Crystal & Symmetry & Functional & Remark & ΔE relative to the ZB phase [meV atom⁻¹] \\
\hline
wurtzite gallium monophosphide & P6_3mc & DFT-LDA & doubtful: it includes the strain energy of another functional's geometry & 9.32 \\
wurtzite CdS & P63mc & DFT (r2SCAN) & doubtful: it includes the strain energy of another functional's geometry & -2.49 \\